{"compound": "TaMoS3Se", "space_group": "Pmc21", "method": "TM", "electronic DOS in a window of about ±0.4 eV centered on the Fermi energy [states/eV per atom]": 0.458}
{"compound": "Sc2AlGaN4", "space_group": "Pm", "system": "1 + 1 superlattice", "method": "PBEsol", "E_f [eV atom⁻¹]": -1.37}
{"compound": "LuScSe4", "space_group": "P4mm", "system": "3 + 3 superlattice", "method": "PBEsol", "electronic DOS in a window of about ±0.4 eV centered on the Fermi energy [states/eV per atom]": 0.170}
{"compound": "HfTiO", "space_group": "P2/c", "system": "2 + 2 superlattice", "method": "SevenNet-0 (machine-learned potential)", "Hill-averaged shear modulus G_H [GPa]": 77.66, "Hill-averaged Young's modulus [GPa]": 209.5, "Poisson's ratio (Voigt–Reuss–Hill average)": 0.349, "polycrystalline longitudinal sound velocity [km/s]": 5.814, "transverse wave speed c_T in a polycrystalline solid [km/s]": 2.803, "θ_D^el [K]": 393.3}
{"compound": "Pt2Cu3Ag3", "space_group": "R-3m", "system": "1 + 1 superlattice", "method": "r²SCAN", "cell volume per atom [A^3/atom]": 14.7}
{"compound": "rhombohedral MoB2", "method": "PBEsol+DMFT", "calculated energy gap [eV]": 0.00, "observed": "MoB2 (phase not stated): band gap = 0 eV (a metal, no gap)"}
{"compound": "HfTiTe3", "space_group": "P2_1/m", "method": "PBEsol", "unit cell dimension a [angstrom]": 6.967, "lattice constant b [angstrom]": 3.803, "cell length c [angstrom]": 9.765, "calculated density [g/cm³]": 8.071, "mean nearest-neighbour (NN) spacing [angstrom]": 2.761, "∠(a, c) of the conventional cell [°]": 104.3}
{"compound": "VRh", "space_group": "Cmmm", "method": "HSE06", "calculated energy gap [eV]": 0.00}
{"compound": "NbMoCN", "space_group": "P-6m2", "system": "4 + 4 superlattice", "method": "vdW-DF", "electronic DOS in a window of about ±0.4 eV centered on the Fermi energy [states/eV per atom]": 0.547}
{"compound": "CuAl4", "space_group": "C2/m", "method": "r²SCAN", "unit cell dimension a [angstrom]": 9.178, "lattice constant b [angstrom]": 2.777, "cell length c [angstrom]": 6.823, "calculated density [g/cm³]": 3.819, "mean nearest-neighbour (NN) spacing [angstrom]": 2.663, "∠(a, c) of the conventional cell [°]": 121.0}
{"compound": "VZnGa2", "space_group": "I-4m2", "method": "WC", "electronic DOS in a window of about ±0.4 eV centered on the Fermi energy [states/eV per atom]": 0.548}
{"compound": "tetragonal Cr2B", "method": "r²SCAN", "calculated density [g/cm³]": 6.883, "mean nearest-neighbour (NN) spacing [angstrom]": 2.161, "unit cell dimension a [angstrom]": 5.109, "cell length c [angstrom]": 4.244, "mean bond length at the Cr site for 15-fold coordination [angstrom]": 2.511, "observed": "density = 6.53 g/cm³ (tetragonal), a = 5.18, c = 4.316 Å (CuAl2 type)"}